Simulation summary

When tetragonal intermetallic Y2Pd2In (space group P4/mbm) is calculated with DFT-HSE06 (remark: doubtful), the density of electronic states g(E) within roughly 0.2 eV on either side of the Fermi level is 0.348 states/eV per atom.